Computed values

Within HSE06 on r²SCAN+rVV10 geometries, a free-standing (011) film of 8 cation layers cut from polar orthorhombic (Pca21) HfO2 (polar axis c, at +3% biaxial strain, with 1 × (OH⁻ added on the positive face and H⁺ added on the negative face) per 39 Å² cell) (remark: not checked against measurements; sensitive to the arrangement of H; the k-mesh can miss a band edge) is found to have an ionization potential (IP) on the positive-polarization side of 7.76 eV, an ionization energy of the negative polar surface of 5.76 eV, an electron affinity of the positive polar surface of 3.31 eV, an electron affinity of the negative polar surface of 1.32 eV and a calculated energy band gap (counting any surface states) of 4.44 eV.